Computed values

tetragonal IrYSi3 (I4mm) by PBEsol -> formation energy -0.85 eV per atom
monoclinic Al5Zn2Ta (C2/m), Hf_Ta defect, 1/4 substitution by PBEsol -> density of states within about 0.4 eV of the Fermi energy 0.365 states/eV per atom
InSiS3, sheet by PBEsol -> electron affinity (EA) 4.33 eV
triclinic ordered Ga0.2Al0.8P0.2As0.8 (P1), S_As defect (site 4 of 4), 1/12 substitution by r²SCAN (remark: doubtful) -> energy of substitution 0.34 eV
hexagonal trivanadium tetrasulfide (P6_3/m), C_S defect (4-fold site), 1/16 substitution by LDA -> density of states within about 0.4 eV of the Fermi energy 0.605 states/eV per atom
alpha-sodium monouranate, (100) slab, 8.5 Å thick film by r²SCAN+D3(BJ) -> surface formation energy 0.76 J/m2
orthorhombic CuAg5 (Amm2), Li_Cu defect, 1/6 substitution by PBEsol -> density of states within about 0.4 eV of the Fermi energy 0.281 states/eV per atom
CsLiHgF6 (P312) by PBEsol (remark: without LO-TO splitting) -> ω_max(Γ) 450 cm-1